Computed values

PBE+D3(BJ) run on MgO2Sn [P4mm], under 3 GPa finished: hole mass (harmonic mean over directions) = 0.694 m_e
DFT (PBE) run on Zn2Sn2P3As [C2], +2% biaxial strain in the (010) plane, other dimensions held (remark: doubtful: the gap is so narrow that the bands may be inverted) finished: hole mass (harmonic mean over directions) = 0.210 m_e
DFT-LDA run on LaO9Y5 [Cm], biaxially strained by +0.8% in the (001) plane (remark: doubtful) finished: hole mass (harmonic mean over directions) = 4.146 m_e
DFT (PBEsol) run on Ca3SnNb2O9 [P-3m1] (remark: doubtful) finished: hole mass (harmonic mean over directions) = 2.941 m_e
DFT-LDA run on BaHf2O6Sr [P4/mmm], under 5 GPa (remark: doubtful) finished: hole mass (harmonic mean over directions) = 1.148 m_e
DFT-LDA run on O5Ta2 [C2/m], biaxially strained by -1.5% in the (001) plane (remark: doubtful) finished: hole mass (harmonic mean over directions) = 1.044 m_e
DFT (PBEsol) run on BaHfS3 [P4mm], using the SrHfS3 cell parameters finished: hole mass (harmonic mean over directions) = 0.570 m_e
DFT (PBEsol) run on anti-Ruddlesden–Popper As2Ca4O, -1% strain applied along the [001] axis finished: hole mass (harmonic mean over directions) = 0.387 m_e, energy relative to the unstrained cell = 0.807 meV/atom, uniaxial stress, positive in tension = -1.097 GPa
DFT-LDA run on Al2GaInS6 [R3], biaxially strained by +3.6% in the (11-20) plane finished: hole mass (harmonic mean over directions) = 0.597 m_e, energy relative to the unstrained cell = 22.42 meV/atom, mean in-plane stress, positive in tension = 5.395 GPa
DFT (r2SCAN) run on O8Si3Zr [Fmm2], +3% biaxial strain in (100), no Poisson relaxation (remark: doubtful) finished: hole mass (harmonic mean over directions) = 1.929 m_e
DFT (PBEsol) run on GaP, -2% strain applied along the [110] axis finished: hole mass (harmonic mean over directions) = 0.218 m_e, energy relative to the unstrained cell = 3.594 meV/atom, uniaxial stress, positive in tension = -2.882 GPa; vs observed: unstrained GaP (F-43m): hole mass 0.5 m_e (mean value)
DFT (r2SCAN) run on GeO8Zn7 [Cm] finished: hole mass (harmonic mean over directions) = 1.800 m_e